At the r2SCAN level, the point defect Pb(Zr) in tetragonal zirconium dioxide shows a lead Bader net charge at a total defect charge of 0 of 2.22 e and a lead Bader net charge at a total defect charge of -2 of 1.45 e.
According to r2SCAN+rVV10, a single Nb adatom on monolayer MoS2 (remark: this method missed its lab check on metal adatoms) has an adsorption energy referenced to the isolated gas-phase atom (negative if bound) of -2.633 eV.
At the r2SCAN level, O diffusing interstitially in hexagonal ruthenium metal (P63/mmc) (highest saddle point along the three-dimensional migration path, O with 3 Ru in its first coordination shell) shows a shortest oxygen-ruthenium distance of 1.87 Å, a distance from O to the nearest ideal Ru lattice site of 1.57 Å and a jump length λ of the oxygen atom of 1.62 Å.
At the PBEsol level, Li and Ti co-doped wurtzite GaN (12.5% and 25% of cation sites, respectively) (fully relaxed Ga30Ti12Li6N48 supercell, one special quasi-random structure) (remark: not checked against measurements) shows a cell parameter a of 3.233 Å and a c-axis lattice constant of 5.094 Å.
At the rev-vdW-DF2 level, surface-bound Ti(CH3) on aluminum-terminated Al3Ti(110) shows a net Bader charge of the adsorbate of 0.01 e, a change in work function due to adsorption of one adsorbate per 1.4 nm² of -0.35 eV and a top harmonic vibrational frequency of the adsorbed species of 3019 cm^-1.
At the harmonic transition-state theory on r2SCAN+rVV10//rev-vdW-DF2 level, Mo(cyclo[CCHCHCHCH])* → Mo* + cyclo[CCHCHCHCH]* on Si-terminated Mo3Si(110) (remark: the same calculation in rev-vdW-DF2 missed its lab check on barriers; a much lower path may exist) shows a log₁₀ of the forward rate constant kf (s⁻¹) at 200 °C of -14.4, a log₁₀ of the forward rate constant kf (s⁻¹) at 300 °C of -9.4, a log₁₀ of the forward rate constant kf (s⁻¹) at 400 °C of -6.0 and a log10 of the reverse rate constant in s⁻¹ at 300 °C, per site at unit coverages of 5.2.
At the transition-state theory on r2SCAN+rVV10 level, the reaction SiMe2(NMe2)2 → SiMe2(NMe2)* + NMe2* (SiMe2(NMe2)2 = bis(dimethylamino)dimethylsilane) on bare (110) face of molybdenum (1.12 nm² surface unit cell, gas-phase pressure of 10 Pa) (remark: this method missed its lab check on sticking probabilities; crowded by its periodic images; the product can fall back, so it assumes a further step that takes 1 s) shows a base-10 logarithm of the per-site net rate in s⁻¹ at 150 °C, assuming no competing reactions of 4.3, a base-10 logarithm of the per-site net rate in s⁻¹ at 250 °C, assuming no competing reactions of 4.3, a base-10 logarithm of the per-site net rate in s⁻¹ at 350 °C, assuming no competing reactions of 3.5 and a base-10 logarithm of the per-site net rate in s⁻¹ at 450 °C, assuming no competing reactions of 0.9.
According to r2SCAN, L12 Al3Li(111) with one adsorbed N atom per cell (111 Å² surface cell) has an average Al-N bonding distance, added atoms to substrate atoms of 1.85 Å.
According to HSE06, the point defect La(Hf) in tetragonal hafnium orthosilicate (I41/amd) (lowest-energy structure taken separately for each charge) (remark: not checked against measurements) has a minimum eigenvalue of the elastic dipole tensor P(q = -1), electron chemical potential at the VBM (positive for a defect that expands the host) of 25.8 eV, a P2 (principal elastic dipole components ordered P1 ≤ P2 ≤ P3, positive = expansive), q = -1, EF = E_VBM of 25.8 eV and a maximum eigenvalue of the elastic dipole tensor Pij for q = -1 and EF = E_VBM (positive = expansive) of 26.9 eV.
At the HSE06 ΔSCF on r2SCAN geometries level, the O atom (of those within 4 Å) whose 1s level changes most at an O vacancy holding one H (charge -1; with two electrons trapped on metals) in amorphous In-Zn-O with In:Zn = 1:1 (remark: not checked against measurements; a learned potential made the glass; most sites may ionize in a larger cell; some sites aren't minima in HSE06; most sites are probably less stable than at charge +1) shows a 1σ of the O 1s CLS (N = 5 sites) of 0.71 eV.
At the ωB97M-V//r2SCAN+rVV10 level, SiMe3(NMe2) adsorbed on bare β-Ga2O3(010) (associative (non-dissociative) adsorption at 0.73 nm⁻²) (remark: not checked against measurements; the surface is metastable, as it has a lower form) shows an Ead (negative values indicate attraction to the surface) of -2.11 eV.
According to HSE06, a Si atom (bonded to 4 Si at 2.36 to 2.38 Å; 5.4 Å from the defect's centre; 1.7 Å into the Si from the Si/SiO2 interface at the channel's upper face) at interstitial H (charge -1; 0.9 Å into the amorphous SiO2 from the Si/SiO2 interface at the channel's upper face) in a stack of HfO2/SiO2 on Si(001) (remark: one small model of the interface) has a ground-state IAO charge of Si of -0.18 e.
At the B2GP-PLYP-D3(BJ)//ωB97X-D3(BJ) level, the gas-phase dissociative electron attachment e⁻ + GeH3(iBu) → GeH3 + iBu⁻ (remark: not checked against measurements) shows a 0 K thermochemical threshold energy of 3.21 eV.
According to r2SCAN ΔSCF on r2SCAN+rVV10 geometries, an F atom (bonded to 3 Mg of the surface; accepting an H bond from O) of reacted HF (split into F (on Mg) and H2O (with OH from the slab, with no bond to the surface)) on hydroxylated MgO(111) substrate with 13.1 × 10¹⁴ bridging OH groups/cm² (at a coverage of 1.09/nm²) (remark: its lab check passed, but had no case like this; other products may be lower) has a BE(F 1s) relative to E_vac of the surface prior to adsorption (single-line experimental calibration) of 688.21 eV.
According to transition-state theory on rev-vdW-DF2//r2SCAN+rVV10, MoCl5 adsorbed on a full inhibitor layer of ethanol (bound by EtOH → C2H5O* + ½ H2; 4.2 per nm²), less one molecule per cell, on bare (111) face of platinum (supercell area of 1.67 nm²) (remark: not checked against measurements; with estimated vibrations) has an Arrhenius E_des for intact molecular desorption at 400 °C of 1.15 eV, a lg(k_des/s⁻¹), molecular desorption, T = 250 °C of 7.1, a lg(k_des/s⁻¹), molecular desorption, T = 400 °C of 9.6 and a lg(k_des/s⁻¹), molecular desorption, T = 550 °C of 11.1.
At the LAK on r2SCAN geometries level, an O atom (neighbours Ga at 1.79 Å (which has 4 O), Zn at 1.93 Å (3 O), Zn at 1.96 Å (4 O); 3.35 Å from the defect) at an O vacancy (charge +1; the missing O was bonded to 4 Zn; nearest metals Zn at 1.9 Å, Zn at 1.9 Å, Zn at 2.1 Å, Zn at 2.8 Å and Ga at 3.3 Å) in amorphous Ga-Zn oxide (Ga:Zn = 1:1) (remark: a learned potential made the glass; this form is never the stable one in HSE06) shows a l = 0 component of the spin population in the atom's PAW augmentation sphere of 0.005 electrons and an α minus β p-electron population in the atom's PAW sphere of 0.053 electrons.